Simulation summary

compound  space group  system  measured  functional  remark  result
RbLiAg2Br4  I222, no. 23  Zn dopant on an Ag site (Zn_{Ag}), 1-in-8 replacement  -  DFT-r2SCAN  -  net spin moment of the cell 1 μB; largest spin moment on one atom 0.223 μB
CdTe  C2, no. 5  -  CdTe (cubic, F-43m): band gap 1.44 eV (direct)  DFT (LDA)  doubtful: the gap is so narrow that the bands may be crossed or inverted  computed band gap 0.1 eV
Sc2IrBiO8  Cmmm, no. 65  neutral O vacancy (V_{O}) (next to 1 Bi, 1 Ir and 1 Sc), 24-atom simulation cell  -  r2SCAN+rVV10  not the ground state  computed widest gap near the Fermi level 0.928 eV; computed gap between filled and empty levels 0.481 eV
HfSn2S6  P-31m, no. 162  -  -  HSE06+D3  -  computed smallest direct gap 1.829 eV